[DFT-HSE06] La4TeSeS2 [P2/m, #10]: calculated band gap in the presence of spin-orbit coupling = 0.00 eV
[DFT-HSE06] CoSbAs [Pmn2_1, #31]: calculated band gap in the presence of spin-orbit coupling = 0.00 eV
[DFT-r2SCAN] PtAu14In [Amm2, #38]: calculated band gap in the presence of spin-orbit coupling = 0.00 eV
[DFT-HSE06] YbCdGe [P-62m]: calculated band gap in the presence of spin-orbit coupling = 0.00 eV
[DFT-HSE06] HgTlPbAs [P3m1]: calculated band gap in the presence of spin-orbit coupling = 0.00 eV
[DFT-r2SCAN] Pd12AuIn3 [P4/mmm]: calculated band gap in the presence of spin-orbit coupling = 0.00 eV
[DFT-HSE06] TaTe3 [Cmcm, #63]: calculated band gap in the presence of spin-orbit coupling = 0.00 eV
[DFT-HSE06] CaMg30ZnO32 [P4/mmm, #123]: calculated band gap in the presence of spin-orbit coupling = 6.19 eV
[r²SCAN+U+rVV10] AgNi2I6 [P-31m, #162]: calculated band gap in the presence of spin-orbit coupling = 0.00 eV
[DFT-HSE06] Y3ScC2Te2 [P3m1]: calculated band gap in the presence of spin-orbit coupling = 0.00 eV
[DFT-r2SCAN] Hf3Pd7 [C2/m, #12]: calculated band gap in the presence of spin-orbit coupling = 0.00 eV
[DFT-r2SCAN] MnPt5Bi [P4/mmm, #123]: calculated band gap in the presence of spin-orbit coupling = 0.00 eV